Computed values

rev-vdW-DF2 gives CH3C(CH3)N on the mixed nitrogen/titanium-terminated TiN (100) surface a shortest adsorbate-to-substrate N–Ti bond distance of 1.90 Å, an intra-adsorbate C–C bond length of 1.52 Å and a C–N bond length in the adsorbate of 1.26 Å.